Computed values

When V_O + H near the interface of a-HfO2 on a-In3GaZn2O8 (0.1 Å into the amorphous HfO2 from interface 1) is calculated with TASK (remark: one site in one model; the glass itself may hold the carrier; the passivant doesn't stay bonded at the defect; includes a wider rearrangement of the stack; the same calculation in HSE06 missed its lab check), the thermodynamic charge-state transition energy (+3/+1) measured from the valence band top of amorphous In3GaZn2O8 is 2.06 eV.
We ran r²SCAN+rVV10 on the reaction O(surface) + F2(g) → 2 F(surface) + 1/2 O2(g) on (101) surface of α-cristobalite SiO2 at an initial F coverage of 4.9 nm⁻², after substitution of 2 F for each of 1.2 O atoms per nm² (1.63 nm² cell) (remark: not checked against measurements) and found that its average ΔE of reaction over the coverage range from zero to the present coverage is -4.01 eV.
When free-standing hexagonal BN monolayer with one N atom replaced by O2 is calculated with dielectric-dependent range-separated hybrid r²SCAN, the thermodynamically stable charge state with the Fermi level at mid-gap is -1 e, the most positive thermodynamically stable charge is 1 e and the lowest thermodynamically stable charge state is -1 e.
When aqueous-phase scission of the yttrium–oxygen bond in Y(OH)2(H2O)-OY(OH)2(H2O) (a molecular model for Y2O3) by the F⁻ ion (3 further explicit waters, etchant at 1 mol/L, a path on which the metal first binds the new group) is calculated with ωB97M-V/C-PCM//B3LYP-D4 (remark: this method missed its lab check; the change with temperature is unreliable; the metal has fewer neighbors than in many solids, so may react far more easily than its film; the metal may hold too few waters; ωB97M-V's barriers on metals are below measured ones; forms with a further bridge, which can be much lower, were left out), the base-10 logarithm of the per-bond Eyring rate in s⁻¹ at 80 °C and an etchant concentration of 1 mol L⁻¹ is -2.5.
We ran optB88-vdW//rev-vdW-DF2 on ring cleavage of surface-bound cyclo[CCCH2CH2CCCHCH] to give the open-chain species CCH2CH2CCCHCHC* on Ru(0001) (remark: not checked against measurements) and found that its reaction energy for separately adsorbed reactants and products is -0.79 eV.
When interstitial H at the antiphase boundary on (110) in GaP (F-43m) (after sliding sideways from the ideal structure, charge +1, relative to its lowest site in the bulk) is calculated with r²SCAN (VASP) (remark: not checked against measurements), the relative energy of the site adjacent to 1 phosphorus atoms at a distance of 4.0 Å from the middle of the fault is 0.019 eV, the relative energy of the site adjacent to 1 phosphorus atoms at a distance of 4.8 Å from the middle of the fault is 0.037 eV, the relative energy of the site adjacent to 1 phosphorus atoms at a distance of 6.8 Å from the middle of the fault is 0.055 eV, the relative energy of the site adjacent to 1 phosphorus atoms at a distance of 7.8 Å from the middle of the fault is 0.048 eV and the relative energy of the site adjacent to 1 phosphorus atoms at a distance of 8.7 Å from the middle of the fault is 0.483 eV.
When nitrogen incorporated in place of oxygen in an amorphous In-Zn-O network (In-to-Zn ratio of 1 to 3) (at an O site originally bonded to Zn at 1.95 Å, Zn at 1.98 Å, Zn at 2.01 Å, In at 2.22 Å, Fermi level at the conduction band minimum, against ½N2 and ½O2) is calculated with DFT (r2SCAN) (remark: a learned potential made the glass; not checked against measurements, and a related check on crystals missed; a single hole may be bound too weakly; one site in one model), the energy required to form the defect in charge state 0 is 4.56 eV.
When scandium-doped HfO2 in the polar Pca2_1 phase, Sc on 18.8% of cation sites with compensating V_O on 4.69% of O sites (stress-free, one quasi-random Hf26Sc6O61 cell, single domain, axis 1 the long one and 3 along the polarization as counted from fluorite) is calculated with DFT (PBEsol) (remark: not checked against measurements; the polar phase is strongly distorted; a more distorted form of the stress-free polar phase is lower), the C44 is 64 GPa, the C55 is 48 GPa and the C66 is 84 GPa.
We ran DD-RSH-CAM on substitutional Te (TeGe) in germanium (remark: an unsure finite-size correction; spin-orbit coupling matters here, and is left out; a charge may not be stable; this method missed its lab check) and found that its trap level E_t − E_v (2+/1+) is 0.45 eV, its trap depth E_c − E_t (2+/1+) is 0.26 eV, its trap level E_t − E_v (1+/0) is 0.63 eV and its trap depth E_c − E_t (1+/0) is 0.08 eV. Experimentally, Ge (Fd-3m) has a defect level below the conduction band of 0.3 eV (for Te, double donor, second ionization), a defect level below the conduction band of 330 meV (for Te, double donor, singly ionised state D+ (+/++), substitutional) and a defect level below the conduction band of 0.3 eV (for Te, 300 K, donor).
We ran RPBE on rescaled r²SCAN geometries (VASP) on Ca_Ag at the (111) intrinsic stacking fault in cubic silver (Fm-3m) (relative to its site in the bulk) (remark: not checked against measurements) and found that its segregation energy in a hexagonally stacked layer 1.2 Å from the fault centre is -0.022 eV and its site energy at 3.6 Å from the fault center (cubic stacking) is -0.008 eV.
We ran DFT-LDA on 1L PtSe2 on 1L HfSe2 with parallel alignment and AbC-AbC stacking order (sites lettered from the bottom, anions in capitals, strained to a common lattice) (remark: not checked against measurements) and found that its van der Waals gap (distance between facing atomic planes) is 2.724 angstrom, its potential step (top vacuum minus bottom vacuum) is -84.5 mV, its in-plane rigid-layer mode frequency is 20.7 1/cm and its interlayer breathing mode frequency in the rigid-layer approximation is 30.7 1/cm.
We ran PBE0-D3(BJ) on gaseous BiCl2(OMe) and found that its dipole moment is 2.70 D, its HOMO energy, E_HOMO is -8.29 eV, its calculated HOMO/LUMO gap, ΔE_H-L is 6.40 eV, its ZPE is 114.4 kJ/mol, its standard molar entropy S°_m(298 K) is 387 J/(mol K) and its ω of the strongest IR band (harmonic) is 1085 1/cm.
We ran transition-state theory on r²SCAN+rVV10 on the reaction OH* + BuCCH → C6H9* + H2O (BuCCH = 1-hexyne) on a-Al2O3 slab with 7.2 surface OH per nm² (1.11 nm² cell, gas at 10 Pa) (remark: this method missed its lab check on sticking probabilities; includes a surface proton's move; one patch of a glass that a learned potential made; the slab has a lower form) and found that its Arrhenius parameter E_a for the rate constant from the adsorbed state at 250 °C is 1.08 eV, its log10 of the frequency factor for reaction of the adsorbed molecule in s⁻¹ at 250 °C is 11.1 and its log k (base 10, k in s⁻¹) for the surface reaction from the adsorbed state at 250 °C is 0.7.
When gaseous HfBr (name: hafnium monobromide) is calculated with ωB97M-V without VV10//ωB97X-D3(BJ) (remark: not checked against measurements), the mean static electronic polarizability volume α′ is 15.1 Å^3.
We ran DFT (r2SCAN) on (111) cleavage with H occupying interstitial sites on the fracture plane in cubic copper (Fm-3m) (36.17 H per nm² or 2 per primitive cell of the plane, neutral cell, cut between atomic planes 2.06 Å apart) (remark: not checked against measurements; the guests by themselves already part the crystal) and found that its relaxed cleavage energy (sum over both faces) is 0.085 J m⁻².
We ran CCSD(T)//PBE0-D3(BJ) on the gas-phase reaction Pt(CO)3(CNMe) → Pt(CO)2(CNMe) + CO (CNMe: methyl isocyanide) (remark: not checked against measurements) and found that its bond dissociation energy at 298 K (as an enthalpy) is 44.5 kJ/mol.
We ran r²SCAN+rVV10 on boron-doped ZrO2 in the polar Pca2_1 phase, B on 12.5% of cation sites with compensating V_O on 3.12% of O sites (stress-free, one quasi-random Zr28B4O62 cell, uniform polarization reversal with oxygen crossing the cation planes, through Pbcm) (remark: this method missed its lab check; the polar phase is strongly distorted; real films switch at far lower fields) and found that its theoretical intrinsic coercivity from the steepest slope of the polarization-reversal path, forward is 42.0 MV/cm and its theoretical intrinsic coercivity from the steepest slope of the polarization-reversal path, backward is 45.8 MV/cm.
We ran HSE06 on r²SCAN geometries on an O atom (bonded to 1 In, 1 Ga and 1 Zn; to 2 In, 1 Ga and 1 Zn without the defect; 3.05 Å from the defect) at an O vacancy holding one H (charge -1; as H on metal; the missing O was bonded to 1 In, 1 Ga and 2 Zn; nearest metals Zn at 1.9 Å, Ga at 1.9 Å, Zn at 2.4 Å, In at 3.2 Å and Ga at 3.4 Å) in non-crystalline In–Ga–Zn oxide with [In]:[Ga]:[Zn] = 3:1:2 (remark: such values missed their lab check; a learned potential made the glass; it may ionize in a larger cell; metals trap two of the electrons, and in HSE06 such forms are almost never as stable as charge +1) and found that its electric quadrupole coupling constant C_Q of the O-17 nucleus is 4.25 MHz.
We ran r²SCAN+SOC + Boltzmann transport with a constant mean free path on β-NbPd3 (r2SCAN structure, axes c < a < b) (remark: not checked against measurements) and found that its orbital contribution to the transverse MR ratio (3-axis avg., B·λ = 100 T·nm) is 2.4 %, its orbital contribution to the transverse MR ratio (3-axis avg., B·λ = 1000 T·nm) is 88 %, its longitudinal orbital MR (three-axis average, field × mean free path = 100 T nm) is 0.44 % and its longitudinal orbital MR (three-axis average, field × mean free path = 1000 T nm) is 7.5 %.
When the ligand transfer O* + NbF5 → O-NbF4* + F*, which hands F to a top Cu atom (originally bonded to 1 O) on clean Cu2O(111) (1.24 nm² cell) is calculated with r²SCAN+rVV10 (remark: not checked against measurements; a ligand has nearly transferred in the adsorbed state; a surface atom is also pulled from its site; an electron probably moves on adsorption; its electronic state is in doubt; other bonds change too; the surface has already gained unpaired spins), the adsorption energy before reaction (negative if bound) is -1.98 eV.
When the reactant complex of the gas-phase reaction Al(CH3CH(CH3)O)(CH3)2 + Si(O)(OSiH3)2 → Al(OSi(OSiH3)2(OCH(CH3)2))(CH3)2 (singlet; second reactant: a molecular model of a silanone, which is an Si=O; surface modeled: silica) is calculated with ωB97X-D3(BJ), the entropy with respect to the infinitely separated reactants (298 K, 1 bar) is -224.2 J/(mol K), the length of the extra aluminum-oxygen bond connecting the two reaction partners is 1.90 angstrom, the bond order (Mayer) of the additional Al···O bonding interaction between the reactants is 0.58 and the Hirshfeld charge of the first reactant fragment is 0.22 e.
We ran RPBE//rev-vdW-DF2 on the step from cyclo[C(CHCH2)CHCHCHCH]* and O* (initial state) to cyclo[C(CHCH)CHCHCHCH]* and OH* (final state) on the Ir(111) facet and found that its reaction barrier referenced to the separately adsorbed reactants is 1.60 eV.
We ran a collision-limit estimate on ωB97M-V//PBE0-D3(BJ) on the gas-phase reaction [V(OH)4]2 → 2 V(OH)4 (remark: not checked against measurements; a ground state's spin is unsure) and found that its upper bound on log10(k∞/s⁻¹) at 200 °C is 10.2 and its upper bound on log10(k∞/s⁻¹) at 300 °C is 12.0.
When the gas-phase dissociative electron attachment e⁻ + BiF5 → BiF4⁻ + F is calculated with CCSD(T)//ωB97X-D3(BJ) (remark: not checked against measurements), the thermochemical threshold at 0 K is -2.46 eV.
We ran DD-r²SCAN on the C-H pair (C_O–H_i) in m-hafnium oxide (on the O site with 4 Hf neighbours at a mean 2.20 Å, net spin 1 μB at charge 0 and 0 μB at charge -1, in a metastable form at charge 0) (remark: one charge is never the lowest (negative U); the host also self-traps holes; such values missed their lab check) and found that its vertical emission energy for recombination of a valence band hole with the defect in charge state -1 is 2.06 eV and its vertical photoionization energy for hole emission from charge state 0 is 4.24 eV.
We ran r²SCAN + defect scattering theory on a substitutional F impurity at the Ti site (FTi) in orthorhombic titanium disilicide (Cmcm) (remark: not checked against measurements; a host atom left its site as it relaxed) and found that its orientationally averaged specific residual resistivity (dilute limit) is 97.0 μΩ cm per at.%, its dilute-limit defect resistivity per at.% for current along a is 77.0 μΩ cm per at.%, its Δρ_0,b/c in the dilute limit is 164 μΩ cm per at.% and its Δρ_0,c per at.% in the dilute limit is 50.4 μΩ cm per at.%.
When a recoiling As atom in GaAs (F-43m) (bonded to 4 Ga, 144-atom cell at 0 K, kicked about 3° off [111], 68° from pointing at a bonded neighbour, on a line that passes 2.1 Å from the Ga atom 4.2 Å ahead, one trajectory after a recoil of 11.9 eV) is calculated with DFT (r2SCAN) (remark: not checked against measurements), the excess energy of the relaxed damaged cell over the undamaged cell is 6.80 eV.
We ran HSE06 at r²SCAN's lattice on interstitial N next to interstitial O in 4H-SiC (P63mc) (4H polytype, charge -1, Cs symmetry) and found that its nitrogen–carbon bond distance in the defect center is 1.413 angstrom and its oxygen–carbon bond distance in the defect center is 1.415 angstrom.
When wurtzite-type AlN with boron substituted on 12.5% of the cation sites (stress-free, one quasi-random Al42B6N48 cell, uniform polarization reversal through the layered hexagonal structure) is calculated with HSE06 on r²SCAN+rVV10 geometries, the calculated band gap E_g (at the transition state) is 4.44 eV.
When the reaction Hf(NMe2)* + F* + Ga(NMe2)3(g) → Hf(NMe2)2* + GaF(NMe2)2(g) at a top Hf atom (originally bonded to already come out onto the surface, 6.3 Å from its site, and has 6 F) on fluorine-terminated m-HfO2(-111) with a F surface density of 18.3 nm⁻² (in a rebuilt form of the surface, 1.31 nm² cell) is calculated with rev-vdW-DF2//r²SCAN+rVV10 (remark: not checked against measurements; the surface has many rebuilt forms, and lower ones may exist; the surface is metastable, as it has a lower form), the ΔE_uptake of the ligand is 0.46 eV.
We ran DFT (r2SCAN) on W_i migration in cubic tantalum carbide (Fm-3m) and found that its Bader charge of W in the lowest-energy configuration is 0.77 e, its local magnetic moment on W in the most stable configuration is 0.0 Bohr magnetons, its relaxation volume in the lowest-energy state is 27.9 Å^3, its minimum W-C distance in the ground state is 1.98 angstrom and its minimum W-Ta distance in the ground state is 2.27 angstrom.
When the Σ5 (310)[001] symmetric tilt grain boundary in bcc Mo (pulled along its normal at 0 K with the lateral lattice held, 26-site bicrystal 3.2 Å across at its narrowest with boundaries 13 Å apart, 450 eV cutoff, strain counted from the clean bicrystal's length) is calculated with DFT (r2SCAN), the distance between the Mo-Mo neighbours that the load stretches most (at 0% strain) is 2.53 Å and the radius of the largest empty sphere between nuclei at 0% strain is 2.1 angstrom.